## AlB2-type TaB2 (space group P6/mmm), -2% biaxial strain in the (11-20) plane
DFT-r2SCAN results
mean density of states in a window of roughly ±0.2 eV centred on E$_{F}$: 0.301 states/eV per atom
average v$_{F}$: 9.346 10⁵ m/s
Drude ħω_p (rms average over x, y and z): 9.423 eV
orientation-averaged ρλ product: 5.719 10⁻¹⁶ Ω m²
E(ε) − E(0): 15.64 meV per atom
average in-plane stress (tensile positive): -14.22 GPa